formula & space group & system & theory & remark & result \\
\hline
triclinic C6H16Cu2N2O12 & No. 2 & at 0.5 GPa & EV93 & - & computed electronic band gap 0.5 eV \\
monoclinic GaO4V & No. 12 & - & OFR2 & - & computed electronic band gap 2.3 eV \\
tetragonal CdCrGa2Rh4 & No. 123 & - & MS-PBEl & doubtful: the average over energy may be far from the value at the Fermi level itself, and can even change the other way & N(E) within ~0.4 eV of E_F 0.431 states/eV per atom \\
rhombohedral AlInMgO6Si & No. 146 & - & RPA@r2SCAN & - & ΔH_f -2.8 eV per atom \\
AlB2-type B2Pu & - & +3% uniaxial strain along [0001] & DFT-PBEsol & not the ground state & mean lateral strain ε_lat -0.726 % \\
monoclinic O9PbSn4 & No. 5 & - & MACE-MPA-0 (machine-learned potential) & doubtful: the cell is unstable against strain in DFT & polycrystalline shear modulus in the Voigt-Reuss-Hill approximation 19.85 GPa; modulus of elasticity (Hill average) 54.75 GPa; ν_VRH 0.379; speed of sound (longitudinal, polycrystalline) 4.091 km s⁻¹; polycrystalline transverse sound velocity 1.806 km s⁻¹; Debye temperature from elastic constants 240.4 K \\
TaCo3 & I4/mmm & on the lattice of TaIr3 & AM05 & - & total magnetic moment per atom 0.6 μB per atom \\
orthorhombic Al2CuNi & No. 44 & - & DFT (r2SCAN) & - & ΔH_f -0.3 eV per atom \\
tetragonal CoPd3Sr2Zn4 & No. 115 & - & DFT-PBEsol & - & total magnetic moment per atom 0.0 μB per atom \\
tetragonal Ga4ScTa2 & No. 139 & +1.5% biaxial strain in the (001) plane, other dimensions held & r2SCAN+SOC & - & N(E) within ~0.2 eV of E_F 0.360 states/eV per atom; strain energy per atom 7.654 meV per atom; mean in-plane stress σ_∥ (positive = tensile) 4.613 GPa \\
rhombohedral In4N2PSb & No. 160 & - & r2SCAN+rVV10 & - & computed electronic band gap 0.0 eV \\
orthorhombic MgS4TeZn4 & No. 44 & - & DFT (LDA) & doubtful: it includes the strain energy of another functional's geometry & ΔH_f -0.8 eV per atom \\